CrN (I4/m) by r²SCAN+SOC → magnetic anisotropy constant 0.16 MJ/m³, magnetic anisotropy energy 0.024 meV per magnetic atom
TiAgAu4 (Pmmm) by r²SCAN+SOC → magnetic anisotropy constant 0.16 MJ/m³, magnetic anisotropy energy 0.11 meV per magnetic atom
CrMnAl4 (P4/mmm, tetragonal) by r²SCAN+SOC → magnetic anisotropy constant -0.29 MJ/m³, magnetic anisotropy energy -0.075 meV per magnetic atom
Fe2NiB2 (Cmmm, orthorhombic) by r²SCAN+SOC → magnetic anisotropy constant 0.54 MJ/m³, magnetic anisotropy energy 0.073 meV per magnetic atom
CoNiSb (P4/nmm, tetragonal) by r²SCAN+SOC → magnetic anisotropy constant 1.54 MJ/m³, magnetic anisotropy energy 0.44 meV per magnetic atom
MnGe2 (I4/mcm) by r²SCAN+SOC → magnetic anisotropy constant 0.36 MJ/m³, magnetic anisotropy energy 0.10 meV per magnetic atom
Ni2Pd8Cu (C2/m, monoclinic) by r²SCAN+SOC → magnetic anisotropy constant 0.38 MJ/m³, magnetic anisotropy energy 0.18 meV per magnetic atom, magnetic anisotropy field 2.8 T, magnetic hardness parameter 2.02, bound on the energy product 23 kJ/m³
LiFe(AsO4)(OH) (P-1) by r²SCAN+SOC → magnetic anisotropy constant 0.11 MJ/m³, magnetic anisotropy energy 0.067 meV per magnetic atom